Simulation summary

Task: estimate the HSE06 on r²SCAN geometries result for a Zn atom (bonded to 4 O at 1.90 to 2.12 Å) in non-crystalline In–Ga–Zn oxide with [In]:[Ga]:[Zn] = 2:1:2 (defect-free, melt-quenched sample 4) (remark: such values missed their lab check; a learned potential made the glass).
Answer: ⁶⁷Zn quadrupole coupling C_Q (eQV_zz/h) 22.5 MHz